Relaxed structures from a DFT study of the aqueous oxidation of the Si-Si bond of Si(OH)3-SiH2OH (a cluster model of silicon) by H2O2; 3 further explicit waters, multistep oxidation

They can include metastable forms and fragments. Learned potentials proposed many of the starting structures.

The reactants' complex (14 H, 9 O and 2 Si atoms, singlet), relaxed in B3LYP-D4 in a continuum of water:
25
pbc="F F F"
O 0.255 -2.442 -2.309
Si -0.024 -1.61 -0.909
O -1.396 -0.786 -1.273
O 1.203 -0.567 -0.54
Si -0.217 -3.06 0.932
O -0.358 -2.236 2.367
O 1.03 0.948 1.711
O -0.212 0.49 2.276
O 0.336 3.014 -0.067
O -1.829 1.389 0.316
O 1.572 1.582 -2.066
H 0.998 -3.065 -2.332
H -1.618 0.003 -0.72
H 1.376 0.196 -1.17
H -1.411 -3.934 0.769
H 0.97 -3.958 1
H -0.288 -1.251 2.354
H 1.171 0.328 0.943
H -0.9 0.834 1.637
H 0.464 3.946 0.165
H 0.696 2.491 0.684
H -1.254 2.148 0.06
H -2.71 1.754 0.491
H 1.017 1.561 -2.861
H 1.131 2.224 -1.46

The products' complex (14 H, 9 O and 2 Si atoms, singlet), relaxed in B3LYP-D4 in a continuum of water:
25
pbc="F F F"
O 1.977 -0.705 -0.423
Si 1.024 0.106 -1.46
O 1.715 -0.143 -2.924
O -0.527 -0.423 -1.39
Si 0.943 2.945 -0.098
O 1.14 2.421 1.439
O 0.964 1.704 -1.177
O -0.636 0.638 2.297
O -2.346 0.98 0.158
O 0.559 -1.795 1.6
O -1.029 -2.894 -0.38
H 1.556 -1.101 0.383
H 1.427 0.4 -3.672
H -0.709 -1.358 -1.122
H 2.08 3.843 -0.389
H -0.35 3.645 -0.275
H 0.479 1.761 1.806
H -0.683 -3.67 -0.849
H -0.235 -0.243 2.123
H -1.335 0.733 1.606
H -3.181 0.489 0.167
H -0.045 -2.331 1.036
H 0.947 -2.409 2.243
H -1.969 -3.085 -0.229
H -1.767 0.491 -0.471

An intermediate (14 H, 9 O and 2 Si atoms, singlet), relaxed in B3LYP-D4 in a continuum of water:
25
pbc="F F F"
O -1.501 -0.805 1.138
Si -1.07 0.78 0.697
O -1.47 1.922 1.87
O 0.562 0.595 1.389
Si -0.165 1.333 -1.426
O 1.508 1.607 -1.41
O -2.574 1.018 -0.276
O -3.821 0.574 0.378
O 2.037 -1.318 0.715
O 0.038 -2.909 0.426
O 3.072 -0.616 -1.545
H -2.441 -0.98 0.965
H -2.348 2.312 1.755
H 0.576 0.602 2.36
H -0.8 2.532 -2.044
H -0.305 0.226 -2.411
H 1.855 2.069 -0.631
H 4.014 -0.39 -1.503
H -4.284 0.153 -0.366
H 1.339 -2.044 0.538
H 1.455 -0.482 0.996
H 2.494 -1.09 -0.17
H -0.156 -3.149 -0.493
H 2.592 0.248 -1.608
H -0.607 -2.187 0.654

An intermediate (14 H, 9 O and 2 Si atoms, singlet), relaxed in B3LYP-D4 in a continuum of water:
25
pbc="F F F"
O 1.168 -1.62 -0.694
Si -0.578 -0.511 -0.844
O -0.674 -1.322 -2.298
O 0.467 0.793 -0.815
Si -1.384 -1.407 1.188
O -0.317 -2.373 2.027
O -2.111 0.333 -0.909
O -2.375 1.065 -2.15
O 2.238 -1.391 1.73
O -0.885 3.187 -1.238
O 2.118 1.258 1.358
H 1.052 -2.558 -0.92
H -1.474 -1.112 -2.803
H 0.029 1.669 -0.909
H -1.835 -0.286 2.063
H -2.567 -2.271 0.934
H 0.619 -2.076 2.073
H 2.304 -0.397 1.74
H -1.979 1.945 -1.942
H 3.109 -1.741 1.971
H 1.67 -1.596 0.169
H -1.216 3.701 -0.485
H -0.484 3.836 -1.838
H 1.522 1.139 0.579
H 1.584 1.734 2.013
